First-principles data

the Mn⁺ + OH + 2e⁻ product channel in the electron ionization of gas-phase Mn(OH) was studied in r2SCAN-D4//ωB97X-D3(BJ) (remark: not checked against measurements), where its thermochemical threshold energy at 0 K equals 10.76 eV. Within r2SCAN+rVV10, a neutral B atom on Si's site in H-passivated 4H-SiC(11-20) (slab model with a 1.07 nm² lateral cell) is found to have a mean length of the B atom's bonds to the host (in the top atomic layer) of 1.65 Å, a mean length of the B atom's bonds to the host (in the third atomic layer) of 1.77 Å, a mean length of the B atom's bonds to the host (in the fourth atomic layer) of 1.76 Å, a mean length of the B atom's bonds to the host (in the fifth atomic layer) of 1.77 Å and a mean length of the B atom's bonds to the host (in the top atomic layer, without that site's H) of 1.60 Å.